DFT results

S incorporated on the P sublattice (SP) (site 2 of 4) in a sheet of SiP2 (1 in every 32 substituted) was studied in GGA-PBEsol (remark: doubtful), where its workfunction equals 4.3 eV.
a (100)-oriented Zr3W3N4 surface (C2, #5) (7.8 Å thick) was studied in r²SCAN+SOC, where its workfunction equals 3.5 eV.
A 2D form of HfTaNb2S8 (C2/m, #12) (number of layers: 1) was studied in MS0, where its workfunction equals 5.6 eV.
a (11-20)-oriented CoO surface (P63mc, #186) (8.6 Å thick) was studied in r²SCAN (remark: not the ground state; doubtful), where its workfunction equals 5.1 eV. Experimentally, CoO (Fm-3m) has a work function of 4.6 eV (photoemission spectroscopy).
a (110)-oriented Mg4AgGa5 surface (P4/mmm, #123) (6.3 Å thick) was studied in vdW-DF2, where its workfunction equals 4.2 eV.
a (10-10)-oriented Ca2Pd6As3 surface (P-62m, #189) (12.6 Å thick) was studied in r²SCAN+SOC, where its workfunction equals 3.9 eV.
Within HSE, a (100)-oriented Y3Pd surface (Pnma, #62) (3.5 Å thick) is found to have a workfunction of 2.5 eV.
Within HISS, a (111)-oriented Mg2Sc6N surface (Fm-3m, #225) (20.9 Å thick) is found to have a workfunction of 4.0 eV.
a (110)-oriented AuZn2Ga surface (P4/mmm, #123) (7.4 Å thick) was studied in r²SCAN+SOC (remark: doubtful), where its workfunction equals 4.5 eV.
a (100)-oriented Au2Zn3 surface (Fdd2, #43) (4.6 Å thick) was studied in r²SCAN (remark: doubtful), where its workfunction equals 4.6 eV.
a (11-20)-oriented HgAs2 surface (P-3m1, #164) (11.1 Å thick) was studied in LDA (remark: doubtful), where its workfunction equals 4.6 eV.
Within GGA-PBEsol, a (100)-oriented Mg5La2Sc surface (I4/mmm, #139) (7.5 Å thick) (remark: doubtful: the cell's symmetry or starting geometry may have kept it from a lower structure) is found to have a workfunction of 3.4 eV.
The (11-20) surface of CoNiCu3 (R3m) (7.4 Å film) was studied in GGA-PBEsol, where its workfunction equals 4.5 eV.
The (010) surface of FeN2 (Pnnm) (6.8 Å film) was studied in r²SCAN+rVV10, where its workfunction equals 4.1 eV.
The (010) surface of Hf4TiC2N3 (Immm) (9.0 Å film) was studied in TM, where its workfunction equals 2.9 eV.
Within GGA-PBEsol, the (110) surface of Ta5Nb3 (P4/mmm) (11.6 Å film) is found to have a workfunction of 4.7 eV.